Calculated properties

compound; symmetry; functional; result
BaScSn; P4/nmm; PBE; ΔEf -0.58 eV atom⁻¹
Ag2BiSbO6; R3; r2SCAN; average volume per atom 14.3 A^3/atom
PrAlH6; R-3m; r2SCAN; average volume per atom 9.4 A^3/atom
CoAcO3; Pm-3m; r2SCAN; ΔEf -2.52 eV atom⁻¹